Computed values

At the HSE06 level, sodalite-type Ca$_4$Al$_6$O$_{12}$Te shows a relative contribution of four-phonon processes to the scattering of heat-carrying modes at 300 K, from the Boltzmann transport equation with HSE06 of 24.0 %.
At the r2SCAN level, a (001)-oriented Rb$_2$Sb$_4$O$_{11}$ surface in C2/m, No. 12 shows a surface formation energy of 0.8 J/m2.
According to r2SCAN, Cs$_2$Na$_2$IrO$_4$ in C2/m, No. 12 has a density of 5.74 g/cm^3, an energy above the convex hull of competing phases of 5 meV atom⁻¹ and an atomization energy per atom of 3.84 eV per atom.
According to r2SCAN, Ba3Co(CN)3 in P63/m has a net magnetic moment μ of 0.0 μB per atom.
According to Boltzmann equation in the hybrid HSE06, brizziite (NaSbO$_3$) (temperature: 300) has an average κ$_L$ at 300 K (HSE06, BTE) of 9.22 W/m·K, a lowest principal lattice thermal conductivity (LTC) at 300 K from an HSE06 phonon BTE calculation of 3.14 W/m·K, a ratio of κ$_L$ along the most conductive direction to that along the least conductive at 300 K (Boltzmann transport, HSE06) of 3.90, an average phonon linewidth-to-frequency ratio at 300 K from the Boltzmann transport equation with HSE06 of 1.48 % and a κ$_C$/(κ$_P$ + κ$_C$) at 300 K (phonon BTE, HSE06) of 2.31 %.
At the r²SCAN+U with the gap of HSE06, with independent particles level, CaV4O9 in P4/n shows a film extinction coefficient at 193 nm of 0.19 and a film refractive index at 193 nm of 2.75.
At the r2SCAN level, CuGaSnSe$_4$ in I$\bar{4}$, No. 82 shows a V/N of 25 A^3/atom.
In the lab, FeP2 (Pnnm) shows a formation enthalpy of -42 kcal/mol (298 K). At the r²SCAN+rVV10 level, marcasite-type FeP$_2$ in Pnnm, No. 58 shows a formation energy per atom of -0.5 eV per atom.
According to r2SCAN, BaMg$_5$Bi$_4$ in P$\bar{3}$m1, No. 164 (remark: without spin-orbit coupling) has a calculated electronic band gap of 0.6 eV.
At the PBEsol level, Co$_8$Ge in I4/mmm, No. 139 shows a V/N of 11 A^3/atom.
At the HSE06 level, Li$_4$UO$_5$ in I4/m, No. 87 shows a calculated minimum direct band gap of 4.11 eV and a calculated E$_g$ (with SOC) of 3.62 eV.
According to r²SCAN, for the best-conducting or the mean polarisation, TiNiP$_2$ in P6$_3$/mmc, No. 194 (remark: above a zero of ε1 at 1.54 eV that is too damped to count) has an energy of the lowest-lying plasmon mode for the most conducting or the mean polarization of 21.03 eV.
According to r2SCAN, Mg3N2 in Pn-3m has a K$_0$ of 113 GPa.
At the r2SCAN level, Zr$_4$GeSi$_3$ in P2$_1$/m, No. 11 shows a density of 6.04 g/cm^3, an energy above the convex hull of competing phases of 5 meV atom⁻¹, an atomization energy per atom of 6.03 eV per atom and a DOS at the Fermi level of 0.20 per eV per atom.
According to PBEsol, CaBi$_2$ in Cmcm, No. 63 has a K$_0$ of 44 GPa.
At the r2SCAN level, Sc$_3$N$_2$ in R$\bar{3}$m, No. 166 shows a K$_0$ of 123 GPa.